TaNbMoMn in P4mm, (110) surface, 6.6 Å film
functional: MS0
remark: doubtful: the cells may be in different spin or electronic states, so their differences needn't come from the stated change
electronic density of states near the Fermi level (within about 0.2 eV): 0.825 states/eV per atom

monoclinic Y3Au2Ge4 in C2/m, no. 12, (0 1 0) face, 6.6 Å film
functional: PBEsol
electronic density of states near the Fermi level (within about 0.2 eV): 0.571 states/eV per atom

rhombohedral MgTi2C in R3m, no. 160, (11-20) face, 6.1 Å film
functional: LDA
electronic density of states near the Fermi level (within about 0.2 eV): 0.875 states/eV per atom

tetragonal ordered Sr0.5Ca0.5Si2 in I-4m2, no. 119, (1 0 0) face, 10.8 Å film
functional: r2SCAN
remark: doubtful
electronic density of states near the Fermi level (within about 0.2 eV): 0.359 states/eV per atom